Q: What does r2SCAN+rVV10 give for the CuBa2O3(1 0 0) surface (space group Immm) (5.6 Å slab) (remark: doubtful)?
A: The density of states within about 0.2 eV of the Fermi energy is 0.321 states/eV per atom.